Simulation summary

| Crystal | Case | Theory | Remark | Energy of the segregated solute minus that of the solute on a substitutional site in bulk NiSi [eV] |
|---|---|---|---|---|
| Ti_Si at the (110) twin boundary of MnP-type NiSi | substituting on the most open Si site, one solute atom per 0.68 nm² | r2SCAN | not checked against measurements | -0.05 |